Na20Pd10S19O in Cm / HSE06 / a-axis lattice constant 10.35 Å / lattice parameter b 17.57 Å / c-axis length 10.88 Å
ScTaRuFe in F-43m, #216, point defect Nb_Ta, 1 out of 8 / r²SCAN / a-axis lattice constant 6.235 Å / average distance from the impurity site to the 8 nearest atoms 2.705 Å / volume change per atom 0.042 %
MgCu2SiS4 in I-42m, #121, point defect Ga_Si, 1 out of 4 / r²SCAN / a-axis lattice constant 5.390 Å / c-axis length 10.35 Å / average distance from the impurity site to the 4 nearest atoms 2.272 Å / volume change per atom 1.125 %
Pt4S3Se5 in Cm, #8 / HSE06+D3 / a-axis lattice constant 12.12 Å / lattice parameter b 3.646 Å / c-axis length 12.14 Å / crystallographic density D_x 8.851 g/cm^3 / mean nearest-neighbour (NN) spacing 2.431 Å / lattice angle β of the conventional cell 117.3 °